Computed values

Formula  Case  Theory  Remark  Result
TaCl<sub>5</sub> adsorbed on monolayer WS<sub>2</sub> (freestanding)  coverage 0.72 × 10¹⁴ cm⁻², molecular state  HSE06-D3//r²SCAN+rVV10  not checked against measurements  adsorption energy (negative if bound) -0.81 eV
aniline adsorbed on AlN(10-10), with one NH2 on each top Al and one H on each top N  coverage 1.08 × 10¹⁴ cm⁻², molecular state  r²SCAN+rVV10  not checked against measurements  adsorption energy (negative if bound) -0.65 eV
I adatom on Si-precovered (7.6 per nm²), Si-terminated IrSi(011) (axes b < a < c)  in-plane cell area 1.57 nm²  r²SCAN+rVV10//rev-vdW-DF2  the same calculation in rev-vdW-DF2 missed its lab check on clean surfaces; the surface itself rearranges  adsorption energy (negative if bound) -2.69 eV; change in adsorption energy from the clean surface (positive if weaker) -0.01 eV
SiH2Cl2 adsorbed on Si-terminated PtSi(011) (axes b < a < c) precovered with 4.4 PF3 per nm²  in-plane cell area 1.58 nm²  RPBE//rev-vdW-DF2  the same calculation in rev-vdW-DF2 missed its lab check on clean surfaces; the layer has a lower arrangement that the search missed; the search may have missed a lower arrangement of the layer  adsorption energy (negative if bound) 0.10 eV; change in adsorption energy from the clean surface (positive if weaker) -0.13 eV
OH adsorption on clean P4_2/mnm GeO<sub>2</sub>(110)  coverage 0.93 × 10¹⁴ cm⁻², molecular state  RPBE-D3//r²SCAN+rVV10  not checked against measurements; a self-trapped state could be lower; the gap nearly closes, so it's sensitive to the cell and method; depends on the slab's thickness  adsorption energy (negative if bound) -1.38 eV
HCOOH adsorbed on Ir(211) precovered with 1.6 (EtCp) per nm²  1.82 nm² cell  optB88-vdW//rev-vdW-DF2  the same calculation in rev-vdW-DF2 missed its lab check on clean surfaces  adsorption energy (negative if bound) -1.12 eV
AlH2I adsorbed on Al-terminated NiAl(100)  -  RPBE//rev-vdW-DF2  the same calculation in rev-vdW-DF2 missed its lab check  adsorption energy (negative if bound) -2.10 eV; formation energy (against Al(s), HI(g) and H2(g)) -2.22 eV
MoO2(acac)2 adsorbed on Mo(321) precovered with 5.4 CH3 per nm²  1.67 nm² cell, acac: acetylacetonate  optB88-vdW//rev-vdW-DF2  the same calculation in rev-vdW-DF2 missed its lab check on clean surfaces; the layer rearranges into a higher form than its reference, and a lower one may exist; the search may have missed a lower arrangement of the layer  adsorption energy (negative if bound) -4.83 eV
Ru(MeCp)2 adsorbed on Ru(0001) precovered with 1.3 (MeCp) per nm²  in-plane cell area 1.59 nm²  RPBE//rev-vdW-DF2  the same calculation in rev-vdW-DF2 missed its lab check on clean surfaces  adsorption energy (negative if bound) 0.95 eV; change in adsorption energy from the clean surface (positive if weaker) 0.46 eV
chlorotrimethylsilane on the bare GaP(110) surface  coverage 0.80 × 10¹⁴ cm⁻², molecular state  rev-vdW-DF2//r²SCAN+rVV10  the same calculation in r2SCAN+rVV10 missed its lab check  adsorption energy (negative if bound) -0.56 eV
SiMe3Cl adsorbed on bare Ge(111), with adatoms and rest atoms (2×2)  coverage 0.60 per nm², intact  HSE06-D3//r²SCAN+rVV10  the same calculation in r2SCAN+rVV10 missed its lab check  adsorption energy (negative if bound) -0.60 eV
MoOBr3 adsorbed on Si-terminated Mo5Si3(110)  -  rev-vdW-DF2  this method missed its lab check  adsorption energy (negative if bound) -3.66 eV; formation energy (against Mo(s), HBr(g), H2O(g) and H2(g)) -4.35 eV
SiH<sub>2</sub>Cl<sub>2</sub> adsorbed on the Ni/Si-terminated (111) surface of NiSi precovered with 1.9 Me-amd per nm²  1.54 nm² cell, Me-amd: N,N'-dimethylacetamidinate  r²SCAN+rVV10//rev-vdW-DF2  the same calculation in rev-vdW-DF2 missed its lab check on clean surfaces; an adsorbed state may be short-lived; the search may have missed a lower arrangement of the layer  adsorption energy (negative if bound) -0.54 eV
NbF<sub>5</sub> on the Si-terminated (10-12) surface of NbSi<sub>2</sub> precovered with 9.8 H/nm²  in-plane cell area 1.53 nm²  r²SCAN+rVV10//rev-vdW-DF2  the same calculation in rev-vdW-DF2 missed its lab check on clean surfaces; it may split as it lands  adsorption energy (negative if bound) -0.63 eV
amidinate species AlH<sub>2</sub>(Me-amd) adsorbed on a (111)-oriented copper surface  Me-amd: N,N'-dimethylacetamidinate  optB88-vdW//rev-vdW-DF2  the same calculation in rev-vdW-DF2 missed its lab check; some starts fell apart, so it may be short-lived  adsorption energy (negative if bound) -1.18 eV; formation energy (against Al(s), CH4(g), NH3(g) and H2(g)) 2.65 eV
SiH<sub>2</sub>Cl<sub>2</sub> adsorption on GaN(0001) with F coverage of three quarters relative to the top Ga atoms  coverage 0.95 × 10¹⁴ cm⁻², molecular state  ωB97M-V//r²SCAN+rVV10  not checked against measurements; the slab has an unscreened polarization field; at best metastable, as a reacted form is lower in r2SCAN+rVV10; a bond of the surface opens  adsorption energy (negative if bound) -1.25 eV
H<sub>2</sub> adsorbed on silicon-terminated Mo<sub>3</sub>Si(110) after deposition of 8.9 at./nm² of silicon  in-plane cell area 1.35 nm²  optB88-vdW//rev-vdW-DF2  the same calculation in rev-vdW-DF2 missed its lab check on clean surfaces  adsorption energy (negative if bound) -0.09 eV
BF<sub>3</sub> adsorbed on fluorinated bixbyite Y<sub>2</sub>O<sub>3</sub>(111) with 3.1 bridging F per nm²  coverage 0.52 × 10¹⁴ cm⁻², molecular state  rev-vdW-DF2//r²SCAN+rVV10  not checked against measurements  adsorption energy (negative if bound) -2.47 eV
Br on the clean (-111) surface of monoclinic ZrO<sub>2</sub>  θ = 0.75 nm⁻²  r²SCAN+rVV10  not checked against measurements  adsorption energy (negative if bound) -1.31 eV; adsorption energy (against half a free Br2 molecule) -0.14 eV
AlHCl2 adsorbed on Al-terminated D023-ZrAl3(110)  -  RPBE//rev-vdW-DF2  the same calculation in rev-vdW-DF2 missed its lab check  adsorption energy (negative if bound) -1.50 eV; formation energy (against Al(s), HCl(g) and H2(g)) -3.12 eV
Si<sub>2</sub>H<sub>6</sub> on silicon-terminated CoSi<sub>2</sub>(111) with a pre-existing N,N′-diisopropylacetamidinate (iPr-amd) coverage of 1.3 per nm²  1.49 nm² cell, iPr-amd: N,N'-diisopropylacetamidinate  rev-vdW-DF2  this method missed its lab check on clean surfaces  adsorption energy (negative if bound) -0.32 eV
CO on beta-Si<sub>3</sub>N<sub>4</sub> (10-10) having 4.5 NH<sub>2</sub>/nm² plus 4.5 NH/nm²  coverage 0.76 × 10¹⁴ cm⁻², molecular state  RPBE-D3//r²SCAN+rVV10  not checked against measurements  adsorption energy (negative if bound) -0.22 eV
chlorotrimethylsilane on the bare ZrN(100) surface  coverage 0.73 × 10¹⁴ cm⁻², molecular state  vdW-DF2  the same calculation in r2SCAN+rVV10 missed its lab check; at best metastable, as a reacted form is lower in r2SCAN+rVV10  adsorption energy (negative if bound) -0.60 eV
EtSH adsorbed on bare InAs(110)  coverage 0.64 per nm², intact  r²SCAN+rVV10  this method missed its lab check  adsorption energy (negative if bound) -0.98 eV
CH4 adsorbed on Rh(211) precovered with 7.5 CH3 per nm²  1.07 nm² cell  RPBE//rev-vdW-DF2  the same calculation in rev-vdW-DF2 missed its lab check on clean surfaces  adsorption energy (negative if bound) 0.05 eV; change in adsorption energy from the clean surface (positive if weaker) -0.09 eV
HF adsorbate on RhSi(011) in the MnP structure type (axis setting b < a < c), Si-terminated and precovered with 10.1 F atoms per nm²  in-plane cell area 1.58 nm²  optB88-vdW//rev-vdW-DF2  the same calculation in rev-vdW-DF2 missed its lab check on clean surfaces; the surface itself rearranges; the layer rearranges into a lower form than its reference; the layer has a lower arrangement that the search missed; may include a further rebuilding of the surface  adsorption energy (negative if bound) -0.42 eV; change in adsorption energy from the clean surface (positive if weaker) -0.09 eV
HCHO(ads) on Ni<sub>2</sub>Al<sub>3</sub>(10-11) with Al termination  -  optB88-vdW//rev-vdW-DF2  the same calculation in rev-vdW-DF2 missed its lab check  adsorption energy (negative if bound) -2.69 eV; formation energy (against CH4(g), H2O(g) and H2(g)) -0.43 eV
SiH<sub>3</sub>N(CH<sub>3</sub>)<sub>2</sub>* on Co/Si-terminated CoSi(100) precovered with 3.4 N(CH<sub>3</sub>)<sub>2</sub>/nm²  in-plane cell area 1.17 nm²  r²SCAN+rVV10//rev-vdW-DF2  the same calculation in rev-vdW-DF2 missed its lab check on clean surfaces; the layer rearranges into a higher form than its reference, and a lower one may exist; it may split as it lands; the slab's lower magnetic state isn't used  adsorption energy (negative if bound) -1.50 eV
N<sub>2</sub>O on Si<sub>0.5</sub>Ge<sub>0.5</sub>(100)-(2×1):Cl, one Cl on every dimer atom  coverage 0.82 × 10¹⁴ cm⁻², molecular state  ωB97M-V//r²SCAN+rVV10  not checked against measurements; one random arrangement of the alloy; at best metastable, as a reacted form is lower in r2SCAN+rVV10  adsorption energy (negative if bound) -0.33 eV
EtOH adsorbed on Pt(111), with a quarter layer of O in fcc hollows (2×2)  coverage 0.94 × 10¹⁴ cm⁻², molecular state  vdW-DF2  not checked against measurements  adsorption energy (negative if bound) -0.58 eV
cyclo-CH(CH<sub>2</sub>CH<sub>3</sub>)CH<sub>2</sub>CH<sub>2</sub>CH<sub>2</sub>CH<sub>2</sub> adsorption structure on RuAl(110) with Al/Ru surface termination  -  r²SCAN+rVV10//rev-vdW-DF2  the same calculation in rev-vdW-DF2 missed its lab check; the slab's lower magnetic state isn't used  adsorption energy (negative if bound) -1.12 eV; formation energy (against CH4(g) and H2(g)) 4.14 eV
H<sub>2</sub>O<sub>2</sub> on chlorinated m-HfO<sub>2</sub>(-111) with 2.3 on-top and 6.9 bridge-bonded Cl per nm²  coverage 0.76 × 10¹⁴ cm⁻², molecular state  rev-vdW-DF2//r²SCAN+rVV10  not checked against measurements  adsorption energy (negative if bound) -0.38 eV